DFT results

tetragonal Tl2HgGeTe4 [#121] | r²SCAN+rVV10 | bulk modulus divided by modulus of rigidity 2.13 | longitudinal elastic wave velocity (v_l) 2.39 km s⁻¹ | transverse sound velocity 1.28 km s⁻¹ | average acoustic velocity 1.43 km s⁻¹ | Debye characteristic temperature 135 K | minimum lattice thermal conductivity 0.28 W/m·K
Au2InSbSe4 [P1] | r²SCAN+rVV10 | bulk modulus divided by modulus of rigidity 3.13 | longitudinal elastic wave velocity (v_l) 2.18 km s⁻¹ | transverse sound velocity 1.03 km s⁻¹ | average acoustic velocity 1.16 km s⁻¹ | Debye characteristic temperature 114 K | minimum lattice thermal conductivity 0.26 W/m·K
hexagonal Mg3PdGa3Si2 [#189] | r²SCAN (remark: metallic, and in good metals electrons carry most of the heat) | bulk modulus divided by modulus of rigidity 2.07 | longitudinal elastic wave velocity (v_l) 5.39 km s⁻¹ | transverse sound velocity 2.92 km s⁻¹ | average acoustic velocity 3.26 km s⁻¹ | Debye characteristic temperature 376 K | minimum lattice thermal conductivity 0.94 W/m·K
Y6SiSe2S3 [C2/m] | r²SCAN (remark: metallic, and in good metals electrons carry most of the heat) | bulk modulus divided by modulus of rigidity 1.62 | longitudinal elastic wave velocity (v_l) 5.60 km s⁻¹ | transverse sound velocity 3.26 km s⁻¹ | average acoustic velocity 3.62 km s⁻¹ | Debye characteristic temperature 380 K | minimum lattice thermal conductivity 0.84 W/m·K